DFT results

Q: What does HSE06 give for a (111) surface slab of Mg₃Ga (roughly 12 Å in thickness, outermost Ga sites occupied by Al) (remark: doubtful)?
A: The density of states within about 0.2 eV of the Fermi level is 0.311 states/eV per atom.

Task: estimate the HSE06 result for the (110) surface of CaMg4La5 [P4/mmm] (5.6 Å film).
Answer: density of states within about 0.2 eV of the Fermi level 0.901 states/eV per atom

Task: estimate the HSE06 result for CrIr [Pmma].
Answer: density of states within about 0.2 eV of the Fermi level 0.632 states/eV per atom

Task: estimate the PBEsol result for CrIr2Rh [Ama2].
Answer: density of states within about 0.2 eV of the Fermi level 0.844 states/eV per atom, spin polarisation near the Fermi level 21.01 % and largest spin moment on one atom 0.557 μB

Task: estimate the MS1 result for the Sc₂InN(001) surface [Cmcm] (d_slab = 4.5 Å).
Answer: density of states within about 0.2 eV of the Fermi level 0.565 states/eV per atom

Q: What does vdW-DF-cx give for HfZrTaS₆ [P312]?
A: The density of states within about 0.2 eV of the Fermi level is 0.404 states/eV per atom.

Q: What does HSE06 give for the YC(010) surface [C2/m] (d_slab = 3.5 Å)?
A: The density of states within about 0.2 eV of the Fermi level is 0.618 states/eV per atom.

Q: What does HSE06 give for CoIn [P6/mmm]?
A: The density of states within about 0.2 eV of the Fermi level is 0.238 states/eV per atom, the spin polarisation near the Fermi level is -8.89 % and the largest spin moment on one atom is 1.874 μB.

Task: estimate the HSE06 result for a (010) film of Cu5Sb (about 8 Å thick, with Bi for the outermost Sb) (remark: doubtful).
Answer: density of states within about 0.2 eV of the Fermi level 0.161 states/eV per atom

Q: What does HSEsol give for the Y₅PdIn₄(101) surface [P4/mmm] (d_slab = 13.8 Å)?
A: The density of states within about 0.2 eV of the Fermi level is 0.585 states/eV per atom.

Task: estimate the PBEsol result for the HfTa₃WC₅(110) surface [I4mm] (d_slab = 6.7 Å).
Answer: density of states within about 0.2 eV of the Fermi level 0.356 states/eV per atom

Task: estimate the r2SCAN+rVV10 result for the V₄W₃Mn(110) surface [P4/mmm] (d_slab = 10.6 Å).
Answer: density of states within about 0.2 eV of the Fermi level 0.783 states/eV per atom

Q: What does AM05 give for the AgCu₂(112̄0) surface [P3₁12] (d_slab = 8.4 Å)?
A: The density of states within about 0.2 eV of the Fermi level is 0.263 states/eV per atom.

Q: What does HSE06 give for a (001) film of Y5GeTe4 (about 9 Å thick, with Sc for the outermost Y)?
A: The density of states within about 0.2 eV of the Fermi level is 0.386 states/eV per atom.

Task: estimate the HISS result for the Mg₂RhNiSb₂(010) surface [Ibam] (d_slab = 12.4 Å).
Answer: density of states within about 0.2 eV of the Fermi level 0.342 states/eV per atom

Task: estimate the HSEsol result for V₃Cr₂Ru [P4/mmm].
Answer: density of states within about 0.2 eV of the Fermi level 0.551 states/eV per atom

Task: estimate the HSE06 result for the Bi₂SbTe(112̄0) surface [R3̄m] (d_slab = 11.5 Å) (remark: doubtful).
Answer: density of states within about 0.2 eV of the Fermi level 0.189 states/eV per atom

Q: What does HSE06 give for the Hf₄C₂AsS(112̄0) surface [P6̄m2] (d_slab = 6.7 Å)?
A: The density of states within about 0.2 eV of the Fermi level is 0.262 states/eV per atom.

Task: estimate the HISS result for the ZrPtSi₂(001) surface [Cmcm] (d_slab = 3.9 Å).
Answer: density of states within about 0.2 eV of the Fermi level 0.350 states/eV per atom

Task: estimate the HSE06 result for the FeCo₂B(010) surface [Pnma] (d_slab = 13.0 Å).
Answer: density of states within about 0.2 eV of the Fermi level 0.243 states/eV per atom, spin polarisation near the Fermi level -1.18 % and largest spin moment on one atom 3.107 μB

Task: estimate the HSEsol result for the Ru₃Rh(100) surface [Imm2] (d_slab = 4.0 Å).
Answer: density of states within about 0.2 eV of the Fermi level 1.008 states/eV per atom

Task: estimate the r2SCAN result for the MgLaPt₂Al₂(112̄0) surface [P3̄m1] (d_slab = 8.8 Å).
Answer: density of states within about 0.2 eV of the Fermi level 0.589 states/eV per atom

Task: estimate the r2SCAN+SOC result for a sheet of TaWS3Se [Cm] (2 layers).
Answer: density of states within about 0.2 eV of the Fermi level 0.432 states/eV per atom

Q: What does HSE06 give for ordered Ta₀.₁₂₅Nb₀.₈₇₅ [I4/mmm]?
A: The density of states within about 0.2 eV of the Fermi level is 1.212 states/eV per atom.

Task: estimate the LDA (VWN) result for the rock-salt PuSb(001) surface (d_slab = 15.3 Å).
Answer: density of states within about 0.2 eV of the Fermi level 5.180 states/eV per atom, spin polarisation near the Fermi level 97.51 % and largest spin moment on one atom 4.935 μB

Task: estimate the r2SCAN+rVV10 result for a sheet of CoTe [P4/nmm] (2 layers).
Answer: density of states within about 0.2 eV of the Fermi level 0.937 states/eV per atom

Task: estimate the r2SCAN+D3(BJ)+SOC result for PtCu₃ [I4/mmm].
Answer: density of states within about 0.2 eV of the Fermi level 0.277 states/eV per atom

Task: estimate the HSE06 result for Ta₂WSi₂ [P4/mbm].
Answer: density of states within about 0.2 eV of the Fermi level 0.395 states/eV per atom

Q: What does HSE06 give for the (010) surface of PtNi5Al6 [Cmmm] (12.3 Å film)?
A: The density of states within about 0.2 eV of the Fermi level is 0.321 states/eV per atom.

Q: What does HSE12 give for the Fe₄Pd₅(110) surface [I4/mmm] (d_slab = 11.3 Å) (remark: doubtful: the cells may be in different spin or electronic states, so their differences needn't come from the stated change)?
A: The density of states within about 0.2 eV of the Fermi level is 0.294 states/eV per atom, the spin polarisation near the Fermi level is -17.69 % and the largest spin moment on one atom is 3.625 μB.

Q: What does r2SCAN give for the Ta₄MoCr(110) surface [P4/mmm] (d_slab = 8.9 Å)?
A: The density of states within about 0.2 eV of the Fermi level is 0.895 states/eV per atom.

Task: estimate the HLE17 result for the SrAuBi(112̄0) surface [P6̄m2] (d_slab = 14.3 Å).
Answer: density of states within about 0.2 eV of the Fermi level 0.158 states/eV per atom